Simulation summary

Formula & Space group & Theory & Transverse speed of sound in a polycrystal [km/s] & Elastic Debye temperature [K] \\
\hline
NbW3 & Immm & PBEsol & 2.791 & 367.9 \\
GaPS2Se2 & C2 & LDA & 2.147 & 250.5 \\
Ti4RhAu7 & C2/m & PET-OMat-S (machine-learned potential) & 1.631 & 213.4 \\
Ca$_8$CoPt & Fm$\bar{3}$m & HSE06 & 2.420 & 244.1 \\
Ir2RhTe3S6 & C2/m & PBEsol & 1.269 & 156.2 \\
CaIn$_2$PbIBr$_5$ & P1 & PBEsol & 1.025 & 103.9 \\
Ta$_5$Fe & P4/mmm & HSEsol & 2.006 & 262.9 \\
NaLi$_5$Cl$_3$Br$_3$ & P1 & PET-OMAD-S (machine-learned potential) & 1.510 & 177.0 \\
In$_2$GaAl$_3$P$_6$ & P$\bar{4}$m2 & PBEsol & 3.389 & 401.7 \\
BaIn2Te3Se & C2 & MACE-MPA-0 (machine-learned potential) & 1.418 & 139.7 \\
Cs$_3$Rb$_3$Cl$_2$Br$_4$ & C2 & HSE12 & 1.381 & 130.0 \\
ordered AlP$_{0.4}$As$_{0.6}$ & I$\bar{4}$m2 & PBEsol & 3.615 & 428.5 \\
ordered Ba$_{0.5}$Ca$_{0.5}$ZnGe & Imm2 & PET-OMat-S (machine-learned potential) & 2.331 & 261.1 \\
ordered ZrZnAl$_{1.5}$In$_{0.5}$ & Fmmm & PET-OMat-S (machine-learned potential) & 3.354 & 422.4 \\
CsYIn2I2Br4 & P1 & PBEsol & 0.974 & 96.13 \\
Li2SiSeS2 & Cc & LC-ωPBE & 2.706 & 330.3 \\
NaLaSeS & C2/m & PET-OMat-S (machine-learned potential) & 2.212 & 242.9 \\
Ba$_2$SrIn$_2$As$_2$P$_2$ & Cm & PET-MAD-S 1.6 (machine-learned potential) & 2.111 & 226.8 \\
Al$_5$NAsP$_2$Sb & Cm & SevenNet-l3i5 (machine-learned potential) & 3.138 & 383.9 \\
ordered La$_3$Tl$_2$Al$_{0.5}$Ga$_{0.5}$ & C2/m & PET-OMat-S (machine-learned potential) & 1.334 & 143.4 \\
AgCuGa$_2$TeS$_3$ & Cm & PBEsol & 2.218 & 266.9 \\
Zn3Te2O & Cmc21 & PET-MAD-S 1.6 (machine-learned potential) & 2.273 & 272.8 \\
ordered Mg$_{0.5}$Hg$_{0.5}$SnAs$_{1.5}$P$_{0.5}$ & P1 & MACE-MPA-0 (machine-learned potential) & 1.655 & 182.8 \\
W2Cu & Fmmm & r²SCAN & 2.300 & 314.6 \\
BaRaZrSnO6 & F-43m & PET-MAD-S 1.6 (machine-learned potential) & 3.530 & 474.5 \\
Ru$_2$AlSn & P4/mmm & PET-OMAD-S (machine-learned potential) & 3.175 & 430.2 \\
MgCd$_3$Hg$_2$Se$_2$Te$_4$ & P1 & PET-OMat-S (machine-learned potential) & 1.538 & 158.8 \\
Rb$_3$AuI$_2$ & Immm & PBEsol & 1.103 & 102.3 \\
Ca2Co3Au & R-3m & HSE06 & 1.966 & 247.9 \\
MgHgZnSSe$_2$ & Cc & PET-OMat-S+D3(BJ) (machine-learned potential) & 1.820 & 209.7 \\
Hf$_2$Cu$_3$Ga & R$\bar{3}$m & PBEsol & 2.429 & 328.9 \\
AlBN2 & Pmc21 & r²SCAN & 7.300 & 1201 \\